When C<sub>14</sub>H<sub>12</sub>CoN<sub>8</sub> (P-1) is calculated with r2SCAN+rVV10, the opposite-spin valence band edge below the VBM is 0.08 eV and the fully spin-polarised energy range at the bottom of the conduction band is 0.47 eV.